First-principles data

C₁₀H₁₈Br₂N₄S₂Sn (space group P1̄), uniaxial strain ε = +2.4% along [010] by optB88-vdW (remark: doubtful: the cells may differ in a second way, such as a distortion that only some of them made, so their differences needn't come from the stated change) -> hole conductivity effective mass (directional harmonic mean) 4.304 mₑ
Y2Si2O7 (space group Fd-3m), +1% uniaxial strain along [110], other dimensions held by r2SCAN (remark: doubtful) -> hole conductivity effective mass (directional harmonic mean) 1.506 mₑ
C₃₀H₁₈ (space group P2₁/c), at 2 GPa by r2SCAN+D3(BJ) (remark: doubtful) -> hole conductivity effective mass (directional harmonic mean) 1.007 mₑ
SiO2 (space group P6222), +1.6% uniaxial strain along [0001] by LDA (remark: doubtful) -> hole conductivity effective mass (directional harmonic mean) 2.460 mₑ
SeZn (space group P4₂/mnm), ε_biax = +1.5% in the (100) plane by PBEsol -> hole conductivity effective mass (directional harmonic mean) 0.298 mₑ, strain energy 2.164 meV/atom, average in-plane stress (σxx + σyy)/2 (tensile > 0) 1.108 GPa; vs measured: unstrained SeZn (zincblende, F-43m): hole mass 0.6 m_e
H₁₂O₉TeZn (space group R3), at 3 GPa by PBEsol+U (remark: doubtful) -> hole conductivity effective mass (directional harmonic mean) 3.037 mₑ
BaAl2ZrO6 (space group R32) by PBEsol -> hole conductivity effective mass (directional harmonic mean) 1.027 mₑ
Zn2BiSbO6 (space group R-3) by PBEsol -> hole conductivity effective mass (directional harmonic mean) 1.296 mₑ, median of the energy distribution of optical transitions 6.275 eV
Cs₂N₄TiW (space group I4̄) by PBEsol (remark: doubtful) -> hole conductivity effective mass (directional harmonic mean) 0.550 mₑ
C₁₂H₁₀Br₂ZnN₂O₄ (space group P1̄), in the C₁₂H₁₀Cl₂ZnN₂O₄ lattice by r2SCAN+D3(BJ) -> hole conductivity effective mass (directional harmonic mean) 0.876 mₑ
At₂Ca (space group P3̄m1), +3% equibiaxial strain in (0001), other strain components zero by r2SCAN+D3(BJ) -> hole conductivity effective mass (directional harmonic mean) 0.613 mₑ, strain energy 8.367 meV/atom, average in-plane stress (σxx + σyy)/2 (tensile > 0) 0.988 GPa
C2H6Zn (space group P21/c) by rVV10 (remark: doubtful) -> hole conductivity effective mass (directional harmonic mean) 2.618 mₑ
B1 FNa, ε_biax = +0.8% in the (001) plane by TASK -> hole conductivity effective mass (directional harmonic mean) 3.054 mₑ
C18H8B2N4O4 (space group P-1), at 2 GPa by rVV10 (remark: doubtful) -> hole conductivity effective mass (directional harmonic mean) 0.937 mₑ
Li₂Nb₂O₇Pb (space group I4/mmm) by WC -> hole conductivity effective mass (directional harmonic mean) 1.142 mₑ
C₂H₄N₂Se₂ (space group P2₁/c) by vdW-DF-cx (remark: doubtful) -> hole conductivity effective mass (directional harmonic mean) 1.844 mₑ